- FeNbGe (P-62m): r2SCAN largest local moment 2.46 μB, saturation magnetization 0.00 T, absolute value of the spin polarization at EF 0.0 %, magnetic energy difference ΔE = E_other − EFM (lowest-energy other order) -141 meV per magnetic atom
- Al2CoMn (I4/mmm): r2SCAN (remark: the magnetic order is undecided) largest local moment 3.12 μB, saturation magnetization 0.00 T, absolute value of the spin polarization at EF 0.0 %, magnetic energy difference ΔE = E_other − EFM (lowest-energy other order) -46 meV per magnetic atom
- K2VBr4F2 (I4/mmm): r²SCAN+U+rVV10 largest local moment 0.74 μB, saturation magnetization 0.00 T, magnetic energy difference ΔE = E_other − EFM (lowest-energy other order) -1 meV per magnetic atom
- Co2MnSe4 (Fd-3m): r2SCAN largest local moment 4.03 μB, saturation magnetization 0.00 T, magnetic energy difference ΔE = E_other − EFM (lowest-energy other order) -54.9 meV per magnetic atom